First-principles data

r²SCAN gives Ta₃Co₅B₂ (space group No. 127) a states at the Fermi level per eV per atom of its element (Ta 5d) of 0.35, a states at the Fermi level per eV per atom of its element (Co 3d) of 0.21 and a states at the Fermi level per eV per atom of its element (B 2p) of 0.13.
r²SCAN gives FeCu2Al3 (space group Cmmm) a resistivity times mean free path along worst axis of 24.7 ×10⁻¹⁶ Ω m².
r²SCAN gives Y₂MgS₄ (space group No. 36) an electron density of states mass of 0.56 m_e, an effective density of conduction states at 300 K of 1e+19 per cm³, a distance to the next conduction band of 0.34 eV, a hole mass of 0.86 m_e, a hole density of states mass of 1.5 m_e and an effective density of valence states at 300 K of 4.6e+19 per cm³.
r2SCAN+U gives Co4TeO8 (space group P-1) an electrons per atom (filled shells, O 2p) of 5.0 and a band centre from the valence band top (filled shells, O 2p) of -3.65 eV.
r²SCAN gives Zr₆C₃O₂N (space group No. 12) a mean Bader basin volume (Zr) of 11.9 Å³, a mean Bader basin volume (C) of 14.0 Å³, a mean Bader basin volume (O) of 12.3 Å³ and a mean Bader basin volume (N) of 13.4 Å³.
r²SCAN predicts that Y₃Au₂Ga₃ (space group No. 63) has a shear modulus of 51.2 GPa, a Young's modulus of 129 GPa, a Poisson ratio of 0.26, a density of 8.43 g/cm³, a hydrostatic bulk modulus of 91.0 GPa and a universal anisotropy index of 0.05.
r²SCAN predicts that YMnFeP₂ (space group No. 119) has a mean Bader charge (Y) of 1.70 e, a mean Bader charge (Mn) of 0.52 e, a mean Bader charge (Fe) of 0.22 e and a mean Bader charge (P) of -1.22 e.
r²SCAN gives CaRhSb (space group No. 62) an interband ε2 (3 eV) of 9.1 and an interband ε2 (5 eV) of 6.2.
r2SCAN+rVV10 predicts that TaNi₂S₃ (space group No. 11) has a shear modulus of 26.2 GPa, a Young's modulus of 66.8 GPa, a Poisson ratio of 0.28, a density of 6.40 g/cm³, a hydrostatic bulk modulus of 36.1 GPa and a universal anisotropy index of 6.1.
r2SCAN+rVV10 gives Tl₂Ba₂S₃ (space group No. 12) a volume of 30.4 Å³/atom.
r²SCAN predicts that Sc3Rh4Ga8 (space group Fm-3m) has a mean Bader charge (Sc) of 1.52 e, a mean Bader charge (Rh) of -1.22 e and a mean Bader charge (Ga) of 0.04 e.
r2SCAN+U gives K3Ce2YO6 (space group C2/m) an energy above hull of 6 meV/atom and a density of 4.65 g/cm³.
r²SCAN gives Ir₃Sn₇ (space group No. 229) a states at the Fermi level per eV per atom of its element (Ir 5d) of 0.057, a states at the Fermi level per eV per atom of its element (Sn 5s) of 0.018 and a states at the Fermi level per eV per atom of its element (Sn 5p) of 0.077.
r2SCAN+rVV10 predicts that C₁₀H₁₂I₈N₂Te (space group No. 15) has a mean Bader charge (C) of 0.20 e, a mean Bader charge (H) of 0.18 e, a mean Bader charge (N) of -1.35 e, a mean Bader charge (Te) of 0.86 e and a mean Bader charge (I) of -0.30 e.
r²SCAN gives ZrPt₉In₂ (space group No. 123) an electrons per atom (filled shells, In 5p) of 2.1 and a band centre from the Fermi level (filled shells, In 5p) of -4.72 eV.
r²SCAN predicts that Nb₄CuGaC₂ (space group No. 187) has a permittivity at 633 nm (ε1) of 2.3 and a permittivity at 633 nm (ε2) of 16.
r²SCAN gives Li₂IrPdN (space group No. 123) a resistivity times mean free path along worst axis of 15.1 ×10⁻¹⁶ Ω m².
r²SCAN gives YRh₂Sb (space group No. 11) an interband ε2 (3 eV) of 12 and an interband ε2 (5 eV) of 9.2.
r2SCAN+rVV10 gives CeNpBr6 (space group C2/m) an electron mass (along [101]) of 3.9 m_e and an electron mass (along [10−1]) of 32 m_e.
r²SCAN gives Ra₂CaOsO₆ (space group No. 225) a mean Bader charge (Ra) of 1.63 e, a mean Bader charge (Ca) of 1.57 e, a mean Bader charge (Os) of 2.53 e and a mean Bader charge (O) of -1.23 e.
r2SCAN+rVV10 predicts that GeCl4 (space group P21/c) has a formation energy of -1.16 eV/atom.
r²SCAN predicts that NaCaAsO₄ (space group No. 62) has an electron mass (along c) of 0.48 m_e, an electron mass (along a) of 0.50 m_e and an electron mass (along b) of 0.53 m_e.
r2SCAN+rVV10 shifted to the HSE06 gap gives C₁₀H₈CaCuO₁₁ (space group No. 15) a refractive index at 589 nm (at 54° from a) of 1.56, a refractive index at 589 nm (along b) of 1.71 and a refractive index at 589 nm (at 15° from c) of 1.77.
r²SCAN predicts that Zr6Zn23As (space group Fm-3m) has a states at the Fermi level per eV per atom of its element (Zr 4d) of 1.06, a states at the Fermi level per eV per atom of its element (Zn 3d) of 0.012, a states at the Fermi level per eV per atom of its element (As 4s) of 0.038 and a states at the Fermi level per eV per atom of its element (As 4p) of 0.050.
r²SCAN predicts that LaOs₂Al₂B (space group No. 123) has a permittivity at 633 nm (ε1) of 3.7 and a permittivity at 633 nm (ε2) of 13.
r2SCAN+rVV10 predicts that CaMg₅Sb₄ (space group No. 164) has a gap slope with pressure of -10.0 meV/GPa, a computed gap slope with log volume of 0.46 eV, a computed least direct gap slope with log volume of -1.32 eV and a hydrostatic bulk modulus of 45.9 GPa.
r²SCAN predicts that La2Au3Sn6 (space group I4mm) has a states at Fermi level with spin-orbit coupling of 0.43 per eV per atom.
r²SCAN gives CaCu5-type ThNi₅ a shear modulus of 71.0 GPa, a Young's modulus of 187 GPa, a Poisson ratio of 0.32, a density of 10.6 g/cm³, a hydrostatic bulk modulus of 173 GPa and a universal anisotropy index of 0.15.
r²SCAN gives BaAgZnGa₂ (space group No. 119) a states at the Fermi level of 0.53 per eV per atom.
r²SCAN predicts that Sc₅Ni₂Si (space group No. 140) has a magnetic moment of 0.00 μB/atom.
r²SCAN gives YMg2ZnSn2 (space group Pmc21) an electrons per atom (filled shells, Sn 5p) of 3.9 and a band centre from the Fermi level (filled shells, Sn 5p) of -2.85 eV.
r2SCAN+rVV10 predicts that C₂H₅N₉Te (space group No. 14) has a mean Bader charge (C) of -0.17 e, a mean Bader charge (H) of 0.06 e, a mean Bader charge (N) of -0.20 e and a mean Bader charge (Te) of 1.80 e.